Simulation summary

According to RPBE//rev-vdW-DF2, CH2_ad → CH_ad + H_ad on δ-Ni2Si (100) (Ni-terminated, axes b < a < c) (remark: not checked against measurements) has a ΔE of reaction with adsorbates at infinite separation of 0.42 eV.
At the r2SCAN+rVV10 level, polar orthorhombic (Pca21) ZrO2 with Ce on 6.25% of the cation sites ((111) film at +2% biaxial strain, one quasi-random Zr30Ce2O64 cell, uniform polarization reversal through the tetragonal structure) (remark: the tetragonal structure is distorted) shows a transition-state volume per cation of 35.01 Å³ and a calculated VBM–CBM gap (at the transition state) of 2.51 eV.
According to r2SCAN, a Ga atom (with a share of the trapped electrons; neighbours O at 1.92, 1.92, 1.96 and 2.02 Å; nearest metal Ga at 2.65 Å; 2.22 Å from the defect) at an O vacancy holding one H (charge -1; as H on metal; the missing O was bonded to 1 In and 2 Ga; nearest metals Ga at 2.0 Å, In at 2.1 Å, Ga at 2.2 Å, Ga at 2.6 Å and Ga at 3.4 Å) in amorphous indium gallium zinc oxide with an atomic ratio of In:Ga:Zn = 2:3:1 (remark: a learned potential made the glass; it may ionize in a larger cell; metals trap two of the electrons, and in HSE06 such forms are almost never as stable as charge +1) has a number of s electrons gained within the atom's sphere on introducing the defect of 0.06.
At the scalar-relativistic PBE0 level, the tantalum–gold neutral-atom pair in isolation (lowest potential curve found, separated-atom asymptote set to zero) (remark: not checked against measurements; lacks spin-orbit coupling, which matters here) shows a V(r = 1.1 Å) of 187.9 eV, a V(r = 1.2 Å) of 117.6 eV, a V(r = 1.3 Å) of 73.81 eV, a V(r = 1.4 Å) of 46.34 eV, a V(r = 1.5 Å) of 28.91 eV and a V(r = 1.6 Å) of 17.72 eV.
According to LDA on r2SCAN+rVV10 geometries, a short-circuited Mo(110)/Hf0.5Zr0.5O2(001)/Mo(110) capacitor with a polar Pca2_1 film (8 cation planes thick, ordered alloy, bcc Mo strained to fit the film, abrupt single-domain model, polarization counted from cubic fluorite, with Nb in place of all the outermost cations and 1/2 O added for each outermost cation at its top interface, polarized away from the top interface) (remark: not checked against measurements) has a ΔΦ_Bn (top interface, vs. stoichiometric interface) of 0.44 eV.
At the DD-RSH-CAM level, a P-for-Hf substitution in orthorhombic HfO2 in #29 (remark: this method missed its lab check) shows a (1+/1-) defect level above the top of the valence band of 4.15 eV and a (1+/1-) defect level below the bottom of the conduction band of 2.95 eV.
At the r2SCAN level, interstitial F at the tetragonal MoSi2(110)/Ti-terminated TiN(111) interface (solute coverage 1 atom per 0.71 nm², 4:9 coincidence cell, 0.1° rotation, TiN strained 0.9% and 0.6%) (remark: this method missed its lab check; an idealized interface, with no sites tried inside the TiN; the conductor would break within itself first) shows a ΔW_sep per solute atom (Rice-Wang), solute on the MoSi2 fracture surface, negative for embrittlement of -2.09 eV and a change in work of separation per unit area, solute on the MoSi2 fracture surface of -0.47 J/m^2.
According to PBEsol, a 4-atom Rh cluster on TiN(111), with a full layer of O in the places of the next N (lowest form found, unreacted with the surface) (remark: the same calculation in r2SCAN+rVV10 missed its lab check; rests on an intact structure that is metastable against reacting with the surface; an idealized termination) has a cluster binding energy per atom vs. separated adatoms on the surface (positive = bound) of 0.58 eV, an adatom detachment energy (one atom, final state an isolated adatom) of 1.16 eV, a ΔE per atom relative to bulk metal of 2.81 eV, a cohesive energy per atom of the adsorbed cluster, including its bonding to the surface, vs. free atoms (positive = bound) of 3.87 eV and an energy to split into supported clusters of 2 and 2 atoms of 2.33 eV.